Calculated properties

gas-phase dissociative ionization e⁻ + GaMeF2 → GaF2 + CH3⁺ + 2 e⁻ / B2GP-PLYP-D3(BJ)//ωB97X-D3(BJ) (remark: not checked against measurements) / thermochemical threshold energy at 0 K 13.05 eV
the reaction SiHI2* → SiHI* + I* on Mo/Si-terminated tetragonal MoSi2(110) / optB88-vdW//rev-vdW-DF2 (remark: the same calculation in rev-vdW-DF2 missed its lab check) / activation barrier from the adsorbed reactant 0.19 eV
bixbyite diindium trioxide in Ia-3, zinc dopant on an indium site (ZnIn), charge 0, spin 1/2, on the In site with 6 O at a mean 2.19 Å, about C2 symmetry, nucleus: O with 4 In at 2.18 to 2.26 Å, 2.92 Å from the atom with the most spin, mean of 2 alike / DD-PBE0 on HSE06 geometries (remark: a lower, rearranged state exists) / isotropic ¹⁷O hyperfine coupling a -0.85 MHz / axial ¹⁷O hyperfine coupling b (A∥ = a + 2b) -4.71 MHz / quadrupole coupling eQVzz/h of ¹⁷O 2.13 MHz / net spin on the atom (in its Voronoi cell) 0.025 electrons
O migration along the N-terminated Cu(111)/TiN(111) coincidence interface, lattices matched 4:3 by surface cells, in-plane rotation 30°, TiN lattice strained to fit by -2.4% and -2.4% / r²SCAN (remark: this method missed its lab check; an idealized interface) / migration barrier of the interstitial O (along [-101]) 0.53 eV / migration barrier of the interstitial O (along [1-21]) 0.53 eV
amorphous SiO2 surface with 4.1 OH nm⁻², etch step (*O)3SiF + HF(g) + NH3(g) → (*O)2SiF2 + *OH + NH3(g) (HF breaking the Si-O back bond, with NH3 as the proton's relay), starting geometry around one Si atom: Si-F bond of 1.56 Å, Si-O bonds of 1.61, 1.62 and 1.63 Å, in a cell of 1.45 nm² / r2SCAN+rVV10 (remark: one patch of a glass that a learned potential made; one site of one small amorphous model; the surface is metastable, as it has a lower form) / length of the new Si-F bond in the product 1.57 Å / length of the new O-H bond in the product 0.97 Å
LaF3(0001) slab, reaction La(C2H5)2* + F* + C2H6(g) → La(C2H5)3* + HF(g) at a top La atom (originally bonded to 9 F), A = 1.33 nm² per surface cell / ωB97M-V//r2SCAN+rVV10 (remark: not checked against measurements; a state may be metastable) / reaction energy of the ligand's uptake 4.58 eV
gas-phase dissociation BCl3(SMe2)⁺ (in loosely held pieces) → BCl2(SMe2)⁺ + Cl / ωB97M-V//ωB97X-D3(BJ) (remark: not checked against measurements) / dissociation energy at 0 K 1.39 eV
sublimation 1/2 Zn2(S2CNEt2)2(Et)2(s) → ZnC7H15NS2(g), 2 formula units per primitive cell of the P21/c molecular crystal / PBE0-D4//rev-vdW-DF2 (remark: the same calculation in rev-vdW-DF2 missed its lab check on differences between like compounds) / static sublimation energy (no vibrations) 117.6 kJ/mol / sublimation enthalpy at 298 K 114.1 kJ/mol
Ga-substituted polar orthorhombic Hf0.5Zr0.5O2 with Ga on 18.8% of cation sites and 4.69% of the O sites vacant to compensate it, σ = 0, single SQS configuration, Hf13Zr13Ga6O61 / HSE (remark: not checked against measurements) / theoretical band gap (counting any defect levels) 5.38 eV
wurtzite AlN with Gd on 16.7% of the cation sites, (0001) film at 0% biaxial strain, one quasi-random Al40Gd8N48 cell, single domain / r²SCAN (remark: the same calculation in r2SCAN+rVV10 missed its lab check) / piezoelectric constant d33,f of a clamped film (along its normal) 5.10 pm/V
α-AlF3(01-12) with a single AlF3 ad-unit, ligand transfer F* + AlCl(CH3)2 → Cl* + AlF(CH3)2, which hands Cl to the added Al atom (originally bonded to 5 F), A = 1.92 nm² per surface cell / transition-state theory on RPBE//r2SCAN+rVV10 (remark: r2SCAN+rVV10 missed its lab check on barriers; a higher saddle may lie on the way; a more strongly bound state lies off this path; the barrier may be largely the molecule's release from another site; the products lie above the transition state) / log10 of the rate constant of crossing the barrier in s⁻¹ (from the adsorbed state, 150 °C) 1.8 / log10 of the rate constant of crossing the barrier in s⁻¹ (from the adsorbed state, 250 °C) 4.2 / log10 of the rate constant of crossing the barrier in s⁻¹ (from the adsorbed state, 350 °C) 5.8
amorphous InGaZnO4, O atom (of a hydroxyl; neighbours Zn at 1.96 Å (which has 4 O), Ga at 2.08 Å (5 O), Zn at 2.31 Å (5 O); H at 0.970 Å; 0.97 Å from the defect) at interstitial H (charge -1; as a hydroxyl; nearest metals Zn at 2.4 Å, Ga at 2.4 Å, Zn at 2.7 Å, In at 3.1 Å and In at 3.3 Å) / LAK ΔSCF on r2SCAN geometries (remark: a learned potential made the glass; metals trap two of the electrons, and in HSE06 such forms are almost never as stable as charge +1; includes a lasting rearrangement of the glass; without the cell's charged background, about 0.2 eV higher per unit of positive charge) / core-level O 1s binding-energy shift (relative to its element's mean in the defect-free film) 1.56 eV
wurtzite-type BeO with magnesium substituted on 16.7% of the cation sites, σ = 0, single SQS configuration, Be40Mg8O48 / GGA-PBEsol (remark: not checked against measurements) / longitudinal sound speed along c at open circuit 10.85 km/s
3C-carborundum in F-43m, iodine dopant on a carbon site (IC), μ_i = μ_i(pure element) for every species / r2SCAN with HSE06 band edges (remark: not converged with the cell's size; an unsure finite-size correction; not checked against measurements) / formation energy with Fermi level in mid gap 7.76 eV / most stable charge with Fermi level in mid gap 3 e
an isolated pair of neutral Be and Sr atoms, lowest electronic state found, relative to the separate atoms / scalar-relativistic PBE0 (remark: not checked against measurements) / interaction energy (1.4 Å apart) 10.25 eV / interaction energy (1.5 Å apart) 7.736 eV / interaction energy (1.6 Å apart) 5.993 eV / interaction energy (1.8 Å apart) 3.733 eV / interaction energy (2 Å apart) 2.371 eV / interaction energy (2.2 Å apart) 1.560 eV
a-HfO2 with a surface OH coverage of 6.7 per nm², reaction O-H* + Hf(NMe2)4 → O-Hf(NMe2)3* + HNMe2 (Hf(NMe2)4 = tetrakis(dimethylamido)hafnium) at a full inhibitor layer of benzenethiol (bound by PhSH + OH* → C6H5S* + H2O; 4.2 per nm²), less one molecule per cell,, slab cell with a surface area of 1.19 nm² / r2SCAN+rVV10 (remark: not checked against measurements; a surface atom is drawn up, over an unknown barrier; one patch of a glass that a learned potential made; the separated products may be too high) / reaction energy (from the separated reactants to the separated products) 0.19 eV
hydroxylated α-Al2O3(0001), with 15.3 bridging OH per nm², S atom (in CH3O3S, which has no bond to the surface; bonded to 3 O and C; accepting an H bond from O) of reacted MeSO3H (split into CH3O3S (with no bond to the surface) and H (on O)), coverage 0.73 per nm² / r2SCAN ΔSCF on r2SCAN+rVV10 geometries (remark: not checked against measurements; other products may be lower) / core-level S 2p3/2 binding-energy shift (relative to S bonded to 3 O and C in gaseous MeSO3H) -2.49 eV / initial-state part of the S 2p3/2 shift (relative to S bonded to 3 O and C in gaseous MeSO3H) -1.43 eV / final-state (screening) part of the S 2p3/2 shift (relative to S bonded to 3 O and C in gaseous MeSO3H) -1.06 eV
bare TiN(100) vs. a-SiO2, σ(OH) = 4.1 nm⁻², initial uptake of tricarbonyl(trimethylenemethane)ruthenium after the inhibitor (tert-butyl)(dimethylamino)dimethylsilane (100 Pa; a layer with a one-molecule gap in each cell wherever it stays), precursor pressure of 10 Pa / transition-state theory on optB88-vdW//r2SCAN+rVV10 (no better than guessing on published processes) (remark: r2SCAN+rVV10 missed its lab check on sticking probabilities; first steps on ideal surfaces, not a film's selectivity; one patch of a glass that a learned potential made; the limits are for a further step that takes 1 s or no time; the reference surface relaxed to a lower form; the slab has a lower form; this approach missed its lab check on selectivity; uptake on SiO2 is rough) / lower limit of log10 of the uptake rate on TiN(100) over that on SiO2 (150 °C) 7.5 / lower limit of log10 of the uptake rate on TiN(100) over that on SiO2 (250 °C) 3.8 / lower limit of log10 of the uptake rate on TiN(100) over that on SiO2 (350 °C) 1.3 / upper limit of log10 of the uptake rate on TiN(100) over that on SiO2 (150 °C) 11.6 / upper limit of log10 of the uptake rate on TiN(100) over that on SiO2 (250 °C) 12.3 / upper limit of log10 of the uptake rate on TiN(100) over that on SiO2 (350 °C) 11.3
bare Cu(111) versus β-Si3N4(0001) with 6.0 OH and 6.0 NH per nm², initial uptake of tetrakis(tert-butoxo)hafnium with no inhibitor, precursor at 10 Pa / transition-state theory on rev-vdW-DF2//r2SCAN+rVV10 (no better than guessing on published processes) (remark: this method missed its lab check on sticking probabilities; first steps on ideal surfaces, not a film's selectivity; the limits are for a further step that takes 1 s or no time; the slab has a lower form; this approach missed its lab check on selectivity) / lower limit of log10 of the uptake rate on Cu(111) over that on hydroxylated Si3N4 (250 °C) -0.8 / lower limit of log10 of the uptake rate on Cu(111) over that on hydroxylated Si3N4 (350 °C) -2.1 / upper limit of log10 of the uptake rate on Cu(111) over that on hydroxylated Si3N4 (250 °C) 2.1 / upper limit of log10 of the uptake rate on Cu(111) over that on hydroxylated Si3N4 (350 °C) 2.2
Al(N(CH3)2)Cl2* → Al(N(CH3)2)Cl* + Cl* on the Al/Sc-terminated Al3Sc(111) surface / harmonic transition-state theory on r2SCAN+rVV10//rev-vdW-DF2 (remark: the same calculation in rev-vdW-DF2 missed its lab check on barriers) / log10 of the forward rate constant in s⁻¹ (200 °C) 9.6 / log10 of the forward rate constant in s⁻¹ (300 °C) 10.3 / log10 of the forward rate constant in s⁻¹ (400 °C) 10.7 / log10 of the backward rate constant in s⁻¹ (300 °C, per site at unit coverages) 8.9 / log10 of the reaction probability per collision from the gas (300 °C) 0.0
2H-tungsten(IV) sulfide, germanium dopant on a sulfur site (GeS) / HSE / emission width at 300 K (hole capture at charge -2) 0.19 eV
gaseous Zr(OtBu)2, name: bis(tert-butoxo)zirconium / PBE0-D3(BJ)//ωB97X-D3(BJ) (remark: not checked against measurements) / vertical ionization energy 5.60 eV / adiabatic ionization energy 5.40 eV / vertical electron affinity 0.26 eV / adiabatic electron affinity 0.57 eV / anion vertical detachment energy 0.63 eV
Sb + Ta system (two neutral atoms in free space), for the lowest-energy unrestricted determinant found / scalar-relativistic ωB97M-V (remark: unlike r2SCAN's) / net number of unpaired spins (1.1 Å apart) 0.00 / net number of unpaired spins (2 Å apart) 0.00 / net number of unpaired spins (2.2 Å apart) 0.00
amorphous Ga-Zn oxide (Ga:Zn = 1:5), O atom (bonded to 4 Zn; 2.68 Å from the defect) at interstitial H (charge -1; as H on metal; nearest metals Zn at 1.6 Å, Zn at 1.8 Å, Zn at 1.9 Å, Zn at 3.3 Å and Zn at 3.4 Å) / HSE06 on r2SCAN geometries (remark: such values missed their lab check; a learned potential made the glass; usually not the lowest form at this charge) / quadrupole coupling C_Q of ¹⁷O 1.81 MHz
the Σ3 (112)[1-10] symmetric tilt grain boundary in fcc Rh / r2SCAN + Landauer transport (remark: this method missed its lab check) / specific resistance 0.368 fΩ m² / mean electron reflection probability 46.0 % / Landauer conductance per area 1.250 ×10¹⁵ S/m²
gas-phase reaction Al(C2H5)2(hfac) → Al(C2H5)(hfac) + C2H5, hfac: hexafluoroacetylacetonate / a collision-limit estimate on r2SCAN-D4//PBE0-D3(BJ) with Lindemann falloff (remark: not checked against measurements) / log10 of an upper bound on the rate constant in s⁻¹ (300 °C, in 100 Pa of N2) 0.9
bare Co(0001), reaction C4H9S* + H2O → BuSH + OH* at a full inhibitor layer of butanethiol (bound by BuSH → C4H9S* + ½ H2; 6.1 per nm²), 1.47 nm² cell / r2SCAN+rVV10 / Bader charge of the reacting S atom at the transition state -0.40 e / Bader charge of the reacting O atom at the transition state -1.17 e / Bader charge of the reacting H atom at the transition state 0.34 e
Mo(110)-(2×1)-O (θ = 1/2, 3-fold hollow sites), Ru atom (bonded to 7 C) of intact adsorbed tricarbonyl(1,3-cyclohexadiene)ruthenium, θ = 0.89 nm⁻² / RPBE ΔSCF on r2SCAN+rVV10 geometries (remark: its lab check passed, but had no case like this; its calibration, in a metal, may not carry over; at best metastable, as a reacted form is lower; less sure for a transition metal in a compound) / core-level Ru 3d5/2 binding energy (from the Fermi level, calibrated to one measured line) 280.66 eV
gaseous HfCpF2⁻, singlet, anion of: (cyclopentadienyl)difluorohafnium / ωB97M-V//ωB97X-D3(BJ) / electronic energy of the triplet relative to the singlet 0.63 eV
bare Ru(0001) surface, reaction C6H9* + H2O → hexyne + OH* at a full inhibitor layer of 3-hexyne (bound by hexyne → C6H9* + ½ H2; 3.2 per nm²), slab cell with a surface area of 1.57 nm² / r2SCAN+rVV10 (remark: this method missed its lab check on layers' densities and losses; a higher saddle may lie on the way) / activation barrier (from the adsorbed state) 0.86 eV / transition-state energy (relative to the separated reactants) 0.47 eV
the gas-phase reaction Si(SiH3)F3 → SiF3 + SiH3 / a collision-limit estimate on ωB97M(2)//PBE0-D3(BJ) (remark: not checked against measurements) / log10 of an upper bound on the high-pressure rate constant in s⁻¹ (200 °C) -19.8 / log10 of an upper bound on the high-pressure rate constant in s⁻¹ (300 °C) -13.1 / log10 of an upper bound on the high-pressure rate constant in s⁻¹ (400 °C) -8.5
CoSi2(111) (bare, Si-Co-Si termination), HfCl4 adsorbed, 1.10 nm² slab cell, gas phase at 10 Pa / transition-state theory on r2SCAN+rVV10 (remark: not checked against measurements) / log10 of the equilibrium fractional coverage by the intact molecule, ignoring reactions (250 °C) -2.8